Relaxed structures from a DFT study of the etch step (*N)2(*NH)Si(NH2) + HF(g) + H2O(g) → (*N)2(*NH)SiF + H2O(g) + NH3(g) (HF replacing NH2, with H2O as the proton's relay) on amorphous Si3N4 with 4.3 NH2 and 4.3 NH per nm²

They can include metastable forms, forms that only their symmetry keeps from distorting, and reference structures, such as a clean host or a free molecule. Many lattices were held, and may come from another functional. Learned potentials proposed many of the starting structures, and made any amorphous part.

A slab (1 F, 31 H, 46 N, 1 O and 31 Si atoms), relaxed in r2SCAN+rVV10 with the first 39 atoms held:
110
Lattice="10.7284 0 0 0.5929 10.8538 0 0 0 25" pbc="T T F"
H 2.188 4.547 6
H 5.754 2.33 6.18
H 10.494 4.261 6.169
H 3.997 7.335 6.398
H 6.981 8.052 6.418
H 3.483 2.948 6.589
H 6.258 10.457 6.727
H 5.228 4.859 6.786
Si 1.007 4.577 6.898
H 1.956 8.568 7.009
H 10.335 1.802 7.179
N 3.734 6.919 7.282
Si 5.192 1.868 7.478
N 3.711 2.662 7.536
N 8.811 6.255 7.483
H 2.967 10.382 7.474
N 5.474 0.144 7.553
H 8.732 0.884 7.606
H 11.187 8.916 7.608
N 0.959 6.191 7.706
Si 7.428 7.49 7.714
N 8.138 0.096 7.828
Si 4.791 5.75 7.882
Si 2.231 7.385 7.867
N 10.335 8.554 8.019
N 1.193 3.546 8.275
Si 10.277 6.88 8.401
N 3.258 10.443 8.433
Si 10.619 2.415 8.501
N 6.178 6.616 8.522
Si 6.697 0.455 8.707
N 6.376 2.136 8.839
Si 2.889 3.427 8.774
Si 9.291 9.658 8.783
Si 8.696 4.95 8.914
N 7.897 8.588 8.904
N 9.094 3.269 8.985
N 3.942 4.813 9.137
N 2.371 7.853 9.543
Si 2.262 0.793 9.618
N 0.541 1.139 9.56
Si 3.489 9.259 9.63
Si 7.496 3.032 9.838
N 9.795 5.969 9.782
N 7.275 4.743 9.89
N 3.078 2.258 9.996
N 4.983 8.629 10.003
Si 6.643 8.919 10.043
Si 6.428 6.204 10.219
N 7.103 10.534 10.342
N 9.645 10.525 10.313
Si 3.931 5.085 10.826
N 3.419 10.555 10.815
Si 10.522 0.274 10.893
Si 1.973 7.05 11.098
N 7.028 7.597 11.113
N 5.014 6.279 11.244
N 2.305 5.328 11.289
Si 10.017 5.745 11.436
N 7.793 2.469 11.458
Si 8.424 10.339 11.514
Si 3.661 2.446 11.617
N 4.647 3.783 11.596
Si 4.723 7.938 11.62
N 0.958 9.687 11.615
N 0.385 7.037 11.75
N 10.505 4.114 11.793
N 3.04 7.979 12.137
N 4.738 1.267 12.246
N 10.492 1.36 12.268
Si 9.432 2.766 12.273
Si 4.381 10.705 12.268
Si 1.425 4.234 12.366
Si 10.636 8.559 12.389
N 8.97 8.858 12.351
Si 6.46 1.765 12.547
H 5.119 3.989 12.476
N 8.709 6.02 12.503
N 2.223 2.701 12.572
Si 7.916 7.52 12.571
N 5.256 9.277 12.597
Si 2.156 9.352 12.81
N 7.379 0.378 12.891
Si 1.28 1.39 13.233
H 8.561 5.325 13.226
N 2.931 10.818 13.321
H 5.731 9.114 13.479
N 6.217 2.899 13.812
H 7.947 10.735 13.781
N 9.073 3.199 13.92
N 0.879 8.743 13.866
N 1.275 4.812 14.005
H 0.826 5.718 14.095
N 7.099 7.657 14.068
H 7.041 3.36 14.18
H 9.84 3.729 14.327
H 8.843 2.427 14.537
H 5.553 2.645 14.531
H 2.138 4.827 14.538
H 6.703 6.847 14.521
H 1.059 7.951 14.472
H 7.453 8.335 14.739
N 0.851 1.645 14.902
H 10.852 9.808 15.013
H 0.66 2.614 15.138
H 10.27 0.437 15.461
H 1.605 1.323 15.501
F 8.074 10.068 15.499
H 9.083 10.268 15.591
O 10.428 10.429 15.674

A slab (1 F, 26 H, 45 N and 31 Si atoms), relaxed in r2SCAN+rVV10 with the first 39 atoms held:
103
Lattice="10.7284 0 0 0.5929 10.8538 0 0 0 25" pbc="T T F"
H 2.188 4.547 6
H 5.754 2.33 6.18
H 10.494 4.261 6.169
H 3.997 7.335 6.398
H 6.981 8.052 6.418
H 3.483 2.948 6.589
H 6.258 10.457 6.727
H 5.228 4.859 6.786
Si 1.007 4.577 6.898
H 1.956 8.568 7.009
H 10.335 1.802 7.179
N 3.734 6.919 7.282
Si 5.192 1.868 7.478
N 3.711 2.662 7.536
N 8.811 6.255 7.483
H 2.967 10.382 7.474
N 5.474 0.144 7.553
H 8.732 0.884 7.606
H 11.187 8.916 7.608
N 0.959 6.191 7.706
Si 7.428 7.49 7.714
N 8.138 0.096 7.828
Si 4.791 5.75 7.882
Si 2.231 7.385 7.867
N 10.335 8.554 8.019
N 1.193 3.546 8.275
Si 10.277 6.88 8.401
N 3.258 10.443 8.433
Si 10.619 2.415 8.501
N 6.178 6.616 8.522
Si 6.697 0.455 8.707
N 6.376 2.136 8.839
Si 2.889 3.427 8.774
Si 9.291 9.658 8.783
Si 8.696 4.95 8.914
N 7.897 8.588 8.904
N 9.094 3.269 8.985
N 3.942 4.813 9.137
N 2.371 7.853 9.543
Si 2.26 0.795 9.618
N 0.538 1.141 9.568
Si 3.482 9.26 9.629
Si 7.495 3.032 9.822
N 9.803 5.96 9.785
N 7.272 4.741 9.888
N 3.081 2.264 9.999
N 4.978 8.627 10
Si 6.637 8.915 10.04
Si 6.425 6.201 10.217
N 7.102 10.531 10.344
N 9.642 10.518 10.315
Si 3.92 5.094 10.826
N 3.417 10.556 10.807
Si 10.516 0.275 10.904
Si 1.962 7.066 11.1
N 7.039 7.589 11.098
N 5.011 6.284 11.247
N 2.294 5.343 11.263
N 7.76 2.444 11.433
Si 10.037 5.739 11.448
Si 8.427 10.323 11.512
Si 3.638 2.452 11.629
N 4.634 3.796 11.644
Si 4.695 7.945 11.616
N 0.958 9.688 11.615
N 10.53 4.104 11.81
N 11.108 7.054 11.753
N 3.029 7.995 12.141
N 4.732 1.26 12.202
N 10.454 1.361 12.276
Si 9.409 2.787 12.287
Si 4.364 10.7 12.26
Si 6.433 1.724 12.448
Si 1.457 4.26 12.39
Si 10.636 8.572 12.422
N 8.958 8.857 12.376
N 8.725 6.015 12.507
Si 7.921 7.497 12.544
N 2.21 2.69 12.577
H 4.944 4.09 12.564
N 5.258 9.279 12.586
Si 2.137 9.368 12.842
N 7.364 0.378 12.894
Si 1.249 1.402 13.228
H 8.593 5.289 13.214
N 2.933 10.837 13.316
H 5.744 9.111 13.463
F 6.258 2.715 13.71
H 7.819 10.666 13.72
N 8.936 3.302 13.86
N 1.606 4.985 13.942
N 0.855 8.807 13.877
H 1.292 5.941 14.04
N 7.038 7.637 14.035
H 8.156 2.865 14.328
H 6.44 6.855 14.284
H 9.73 3.369 14.489
H 0.96 8.14 14.629
H 1.328 4.423 14.736
N 0.736 1.847 14.817
H 7.631 7.844 14.831
H 10.665 1.316 15.145
H 1.472 1.773 15.511

A slab (1 F, 31 H, 46 N, 1 O and 31 Si atoms), relaxed in r2SCAN+rVV10 with the first 39 atoms held:
110
Lattice="10.7284 0 0 0.5929 10.8538 0 0 0 25" pbc="T T F"
H 2.188 4.547 6
H 5.754 2.33 6.18
H 10.494 4.261 6.169
H 3.997 7.335 6.398
H 6.981 8.052 6.418
H 3.483 2.948 6.589
H 6.258 10.457 6.727
H 5.228 4.859 6.786
Si 1.007 4.577 6.898
H 1.956 8.568 7.009
H 10.335 1.802 7.179
N 3.734 6.919 7.282
Si 5.192 1.868 7.478
N 3.711 2.662 7.536
N 8.811 6.255 7.483
H 2.967 10.382 7.474
N 5.474 0.144 7.553
H 8.732 0.884 7.606
H 11.187 8.916 7.608
N 0.959 6.191 7.706
Si 7.428 7.49 7.714
N 8.138 0.096 7.828
Si 4.791 5.75 7.882
Si 2.231 7.385 7.867
N 10.335 8.554 8.019
N 1.193 3.546 8.275
Si 10.277 6.88 8.401
N 3.258 10.443 8.433
Si 10.619 2.415 8.501
N 6.178 6.616 8.522
Si 6.697 0.455 8.707
N 6.376 2.136 8.839
Si 2.889 3.427 8.774
Si 9.291 9.658 8.783
Si 8.696 4.95 8.914
N 7.897 8.588 8.904
N 9.094 3.269 8.985
N 3.942 4.813 9.137
N 2.371 7.853 9.543
Si 2.273 0.801 9.62
N 0.55 1.152 9.577
Si 3.481 9.262 9.63
Si 7.491 3.037 9.834
N 9.806 5.958 9.783
N 7.28 4.749 9.905
N 3.097 2.27 10.004
N 4.977 8.636 9.986
Si 6.63 8.922 10.035
Si 6.413 6.208 10.217
N 7.11 10.535 10.338
N 9.657 10.532 10.302
Si 3.919 5.085 10.821
N 3.427 10.562 10.807
Si 10.535 0.266 10.903
Si 1.966 7.06 11.099
N 6.995 7.607 11.123
N 4.987 6.29 11.206
N 2.293 5.331 11.273
N 7.758 2.472 11.469
Si 10.019 5.739 11.452
Si 8.443 10.308 11.488
Si 3.652 2.466 11.64
Si 4.718 7.941 11.61
N 0.978 9.674 11.598
N 4.647 3.806 11.655
N 10.498 4.091 11.795
N 11.11 7.038 11.758
N 3.039 7.985 12.136
N 4.735 1.269 12.228
N 10.469 1.333 12.299
Si 9.426 2.746 12.31
N 8.99 8.851 12.327
Si 4.373 10.697 12.261
Si 1.429 4.245 12.361
Si 10.656 8.567 12.409
Si 6.447 1.699 12.482
H 4.982 4.192 12.54
N 8.738 6.049 12.537
N 2.198 2.69 12.56
Si 7.921 7.54 12.555
N 5.252 9.28 12.587
H 8.105 5.315 12.849
Si 2.154 9.357 12.833
N 7.368 0.333 12.868
Si 1.277 1.39 13.236
N 2.942 10.826 13.312
H 5.794 9.099 13.433
H 7.934 10.661 13.728
F 6.285 5.089 13.792
H 6.325 3.761 13.877
N 1.534 4.975 13.939
H 1.374 5.976 13.94
N 0.863 8.811 13.867
N 6.308 2.645 14.001
N 9.002 3.025 13.973
N 7.074 7.746 14.047
H 8.773 3.995 14.179
H 6.594 6.886 14.319
H 5.452 2.47 14.531
H 7.176 2.476 14.527
H 9.813 2.78 14.549
H 0.945 4.547 14.647
H 0.955 8.16 14.634
H 3.212 4.428 14.684
N 0.833 1.849 14.848
H 4.73 4.693 14.792
H 7.688 8.027 14.803
O 4.038 4.071 15.076
H 0.346 1.115 15.354
H 1.645 2.115 15.398

A slab (1 F, 31 H, 46 N, 1 O and 31 Si atoms), relaxed in r2SCAN+rVV10 with the first 39 atoms held:
110
Lattice="10.7284 0 0 0.5929 10.8538 0 0 0 25" pbc="T T F"
H 2.188 4.547 6
H 5.754 2.33 6.18
H 10.494 4.261 6.169
H 3.997 7.335 6.398
H 6.981 8.052 6.418
H 3.483 2.948 6.589
H 6.258 10.457 6.727
H 5.228 4.859 6.786
Si 1.007 4.577 6.898
H 1.956 8.568 7.009
H 10.335 1.802 7.179
N 3.734 6.919 7.282
Si 5.192 1.868 7.478
N 3.711 2.662 7.536
N 8.811 6.255 7.483
H 2.967 10.382 7.474
N 5.474 0.144 7.553
H 8.732 0.884 7.606
H 11.187 8.916 7.608
N 0.959 6.191 7.706
Si 7.428 7.49 7.714
N 8.138 0.096 7.828
Si 4.791 5.75 7.882
Si 2.231 7.385 7.867
N 10.335 8.554 8.019
N 1.193 3.546 8.275
Si 10.277 6.88 8.401
N 3.258 10.443 8.433
Si 10.619 2.415 8.501
N 6.178 6.616 8.522
Si 6.697 0.455 8.707
N 6.376 2.136 8.839
Si 2.889 3.427 8.774
Si 9.291 9.658 8.783
Si 8.696 4.95 8.914
N 7.897 8.588 8.904
N 9.094 3.269 8.985
N 3.942 4.813 9.137
N 2.371 7.853 9.543
N 0.55 1.138 9.549
Si 2.271 0.796 9.612
Si 3.48 9.261 9.632
Si 7.493 3.037 9.833
N 9.808 5.949 9.787
N 7.269 4.743 9.883
N 3.083 2.262 9.995
N 4.976 8.632 9.993
Si 6.632 8.925 10.032
Si 6.422 6.206 10.22
N 7.102 10.538 10.336
N 9.647 10.548 10.303
Si 3.917 5.095 10.823
N 3.431 10.565 10.808
Si 10.546 0.252 10.877
Si 1.958 7.066 11.112
N 7.009 7.609 11.101
N 5.007 6.282 11.244
N 2.296 5.337 11.298
N 7.801 2.484 11.47
Si 10.005 5.758 11.46
Si 8.428 10.352 11.496
Si 3.662 2.455 11.615
N 4.655 3.79 11.584
Si 4.713 7.945 11.613
N 0.974 9.669 11.586
N 11.096 7.054 11.754
N 10.488 4.124 11.895
N 3.039 7.991 12.141
N 4.739 1.271 12.245
N 10.525 1.348 12.244
Si 9.455 2.729 12.227
N 8.959 8.884 12.335
Si 4.382 10.701 12.264
Si 1.435 4.271 12.428
Si 10.632 8.582 12.415
H 5.099 4.031 12.465
N 8.665 6.029 12.469
Si 7.911 7.54 12.538
Si 6.44 1.791 12.553
N 2.24 2.724 12.577
N 5.267 9.278 12.591
Si 2.138 9.356 12.835
N 7.388 0.406 12.891
Si 1.317 1.403 13.222
H 8.554 5.483 13.327
N 2.941 10.824 13.312
H 5.748 9.084 13.468
H 7.804 10.655 13.685
N 6.205 2.854 13.866
N 0.848 8.827 13.863
N 9.095 2.808 14.003
N 1.357 4.868 14.041
N 7.091 7.693 14.058
H 8.44 2.06 14.24
H 6.776 3.629 14.198
H 0.628 5.529 14.305
H 5.356 2.749 14.402
H 8.701 3.716 14.413
H 6.716 6.807 14.391
H 10 2.549 14.486
H 2.233 5.169 14.452
H 0.88 8.132 14.596
N 0.829 1.838 14.832
H 7.769 7.971 14.765
F 7.983 4.909 14.913
H 1.334 2.635 15.206
H 9.125 5.964 15.32
H 0.813 1.074 15.496
O 9.854 6.628 15.453
H 10.037 6.597 16.397

A slab (1 F, 31 H, 46 N, 1 O and 31 Si atoms), relaxed in r2SCAN+rVV10 with the first 39 atoms held:
110
Lattice="10.7284 0 0 0.5929 10.8538 0 0 0 25" pbc="T T F"
H 2.188 4.547 6
H 5.754 2.33 6.18
H 10.494 4.261 6.169
H 3.997 7.335 6.398
H 6.981 8.052 6.418
H 3.483 2.948 6.589
H 6.258 10.457 6.727
H 5.228 4.859 6.786
Si 1.007 4.577 6.898
H 1.956 8.568 7.009
H 10.335 1.802 7.179
N 3.734 6.919 7.282
Si 5.192 1.868 7.478
N 3.711 2.662 7.536
N 8.811 6.255 7.483
H 2.967 10.382 7.474
N 5.474 0.144 7.553
H 8.732 0.884 7.606
H 11.187 8.916 7.608
N 0.959 6.191 7.706
Si 7.428 7.49 7.714
N 8.138 0.096 7.828
Si 4.791 5.75 7.882
Si 2.231 7.385 7.867
N 10.335 8.554 8.019
N 1.193 3.546 8.275
Si 10.277 6.88 8.401
N 3.258 10.443 8.433
Si 10.619 2.415 8.501
N 6.178 6.616 8.522
Si 6.697 0.455 8.707
N 6.376 2.136 8.839
Si 2.889 3.427 8.774
Si 9.291 9.658 8.783
Si 8.696 4.95 8.914
N 7.897 8.588 8.904
N 9.094 3.269 8.985
N 3.942 4.813 9.137
N 2.371 7.853 9.543
N 0.55 1.138 9.549
Si 2.271 0.796 9.612
Si 3.481 9.26 9.632
Si 7.493 3.037 9.832
N 9.808 5.95 9.787
N 7.269 4.743 9.882
N 3.082 2.263 9.997
N 4.976 8.632 9.995
Si 6.632 8.924 10.033
Si 6.422 6.205 10.219
N 7.101 10.538 10.337
N 9.647 10.548 10.304
Si 3.916 5.096 10.823
N 3.432 10.565 10.807
Si 10.545 0.253 10.877
Si 1.958 7.067 11.113
N 7.011 7.608 11.1
N 5.007 6.282 11.243
N 2.295 5.337 11.299
N 7.801 2.486 11.47
Si 10.005 5.759 11.46
Si 8.427 10.353 11.497
Si 3.663 2.455 11.616
N 4.655 3.791 11.584
Si 4.713 7.944 11.615
N 0.973 9.669 11.585
N 11.097 7.054 11.758
N 10.489 4.126 11.894
N 3.039 7.992 12.143
N 4.74 1.272 12.245
N 10.523 1.349 12.244
Si 9.455 2.732 12.225
N 8.957 8.884 12.336
Si 4.383 10.701 12.263
Si 1.436 4.271 12.43
Si 10.631 8.583 12.416
H 5.104 4.034 12.462
N 8.663 6.026 12.467
Si 7.909 7.538 12.54
Si 6.44 1.791 12.553
N 2.241 2.723 12.581
N 5.269 9.279 12.59
Si 2.138 9.358 12.835
N 7.391 0.408 12.892
Si 1.315 1.403 13.222
H 8.56 5.483 13.327
N 2.941 10.825 13.311
H 5.724 9.078 13.48
H 7.804 10.656 13.684
N 6.205 2.852 13.869
N 0.847 8.831 13.864
N 9.094 2.817 14.001
N 1.359 4.863 14.042
N 7.09 7.678 14.06
H 8.443 2.067 14.242
H 6.771 3.63 14.2
H 0.642 5.535 14.311
H 5.349 2.754 14.395
H 8.696 3.724 14.409
H 6.782 6.775 14.418
H 10.001 2.563 14.484
H 2.239 5.137 14.465
H 0.881 8.135 14.597
N 0.818 1.828 14.833
H 7.743 8.028 14.757
F 7.974 4.915 14.919
H 1.342 2.601 15.228
H 9.133 5.959 15.321
H 0.775 1.051 15.481
O 9.876 6.606 15.456
H 10.061 6.565 16.398

A slab (1 F, 31 H, 46 N, 1 O and 31 Si atoms), relaxed in r2SCAN+rVV10 with the first 39 atoms held:
110
Lattice="10.7284 0 0 0.5929 10.8538 0 0 0 25" pbc="T T F"
H 2.188 4.547 6
H 5.754 2.33 6.18
H 10.494 4.261 6.169
H 3.997 7.335 6.398
H 6.981 8.052 6.418
H 3.483 2.948 6.589
H 6.258 10.457 6.727
H 5.228 4.859 6.786
Si 1.007 4.577 6.898
H 1.956 8.568 7.009
H 10.335 1.802 7.179
N 3.734 6.919 7.282
Si 5.192 1.868 7.478
N 3.711 2.662 7.536
N 8.811 6.255 7.483
H 2.967 10.382 7.474
N 5.474 0.144 7.553
H 8.732 0.884 7.606
H 11.187 8.916 7.608
N 0.959 6.191 7.706
Si 7.428 7.49 7.714
N 8.138 0.096 7.828
Si 4.791 5.75 7.882
Si 2.231 7.385 7.867
N 10.335 8.554 8.019
N 1.193 3.546 8.275
Si 10.277 6.88 8.401
N 3.258 10.443 8.433
Si 10.619 2.415 8.501
N 6.178 6.616 8.522
Si 6.697 0.455 8.707
N 6.376 2.136 8.839
Si 2.889 3.427 8.774
Si 9.291 9.658 8.783
Si 8.696 4.95 8.914
N 7.897 8.588 8.904
N 9.094 3.269 8.985
N 3.942 4.813 9.137
N 2.371 7.853 9.543
Si 2.26 0.795 9.608
N 0.541 1.142 9.556
Si 3.472 9.261 9.64
Si 7.49 3.04 9.843
N 9.8 5.96 9.788
N 7.273 4.752 9.889
N 3.082 2.257 9.987
N 4.972 8.643 9.988
Si 6.619 8.938 10.004
Si 6.409 6.21 10.222
N 7.1 10.54 10.332
N 9.648 10.54 10.298
Si 3.929 5.075 10.825
N 3.39 10.565 10.814
Si 10.536 0.256 10.885
Si 2.005 7.063 11.116
N 6.924 7.657 11.145
N 4.998 6.273 11.228
N 2.314 5.327 11.31
N 7.79 2.492 11.483
Si 10.017 5.756 11.455
Si 8.426 10.312 11.485
Si 3.663 2.44 11.604
N 4.666 3.769 11.586
Si 4.807 7.947 11.638
N 0.958 9.666 11.599
N 0.408 7.03 11.748
N 10.486 4.115 11.865
N 3.083 8.012 12.142
N 4.72 1.242 12.225
Si 9.438 2.736 12.234
N 10.504 1.349 12.258
N 8.965 8.834 12.283
Si 4.332 10.696 12.276
Si 1.432 4.247 12.397
Si 10.629 8.544 12.377
H 5.095 4.008 12.476
N 8.704 6.048 12.486
Si 6.424 1.742 12.554
N 2.23 2.707 12.555
Si 7.884 7.519 12.574
N 5.224 9.292 12.692
Si 2.132 9.34 12.832
N 7.265 0.281 12.863
H 6.18 9.575 12.893
Si 1.301 1.401 13.23
H 8.506 5.449 13.296
N 2.901 10.815 13.328
H 7.734 0.086 13.751
N 6.207 2.775 13.884
N 0.83 8.777 13.861
N 9.069 2.874 13.999
N 1.299 4.809 14.033
N 7.038 7.459 14.031
H 6.735 3.595 14.187
H 0.591 5.513 14.208
H 8.437 2.126 14.294
H 8.591 3.826 14.394
H 6.388 8.127 14.405
H 5.403 2.604 14.471
H 9.939 2.684 14.518
H 2.157 5.086 14.496
H 7.198 6.644 14.619
H 0.95 8.044 14.55
F 7.882 4.847 14.795
H 10.305 10.047 14.776
N 0.883 1.803 14.875
H 1.151 2.759 15.108
O 9.776 10.774 15.164
H 9.85 0.613 15.281
H 1.309 1.171 15.543
